{"formula": "gas-phase DEA channel InCl2(OH2) + e⁻ → InCl(OH2)⁻ (as loosely bound fragments) + Cl", "xc": "CCSD(T)//ωB97X-D3(BJ)", "remark": "not checked against measurements", "thermochemical threshold energy at 0 K [eV]": 1.53}
{"formula": "F on O's site in a stack of amorphous HfO2 between Ti3AlC(001) electrodes", "case": "1.8 Å from the electrode's outer plane at interface 1, at a site bonded to 1 Al + 2 Hf, 7.2×10¹³ per cm²", "xc": "LAK", "remark": "one site in one model; includes a wider rearrangement of the stack; far spins add noise; not checked against measurements", "formation energy at the electrode's Fermi level (against F2 molecules and O2 molecules) [eV]": 0.68}
{"formula": "short-circuited capacitor of tetragonal P4mm PbTiO3(001) with TiN(001) electrodes", "case": "16 cation planes thick, ending in TiO2 below and PbO above, rock-salt TiN strained to fit the film, abrupt single-domain model, polarized away from the top interface", "xc": "r2SCAN+rVV10", "remark": "not checked against measurements; the electrode is strained by up to 8.1%; carriers spilled into the film in r2SCAN+rVV10, so barriers and fields reflect a pinned band edge, not the interface", "out-of-plane zero-field polarization of the structure in the film's middle [μC/cm²]": 84.4}
{"formula": "the first transition state in the aqueous cleavage of the Y-O bond of YF2(H2O)-OY(OH)2(H2O) (a cluster model of Y2O3) by H2O2 (keeping its O-O bond)", "case": "3 further explicit waters, etchant at 1 mol/L, a path on which the metal first binds the new group; at this point: Y-O forms and H transfer", "xc": "B3LYP-D4/C-PCM", "Y-O distance (bond to the leaving group) [Å]": 2.301, "magnitude of the imaginary frequency [cm-1]": 76, "Y-O distance (forming bond) [Å]": 3.372, "angle between the forming bond and the bond to the leaving group [degrees]": 66}